Calculated properties

## Ta$_{4}$Ru$_{5}$Zn in P4/mmm, no. 123
r²SCAN results
μ$_{0M}$: 0.083 T
P(E$_{F}$): 52 %

## BaAg$_{3}$In$_{3}$ in Pmmn, no. 59
r²SCAN results
ρλ along the worst axis: 31.6 ×10⁻¹⁶ Ω m²

## MgTaPd$_{2}$ in P4/mmm, no. 123
r²SCAN results
⟨q$_{Bader}$⟩(Mg): 1.56 e
⟨q$_{Bader}$⟩(Ta): 1.04 e
⟨q$_{Bader}$⟩(Pd): -1.30 e

## AlSbI6 in C2/m
r²SCAN+rVV10 results
nearest-neighbour bond length d(Al–I): 2.48 angstrom
nearest-neighbour bond length d(Sb–I): 2.74 angstrom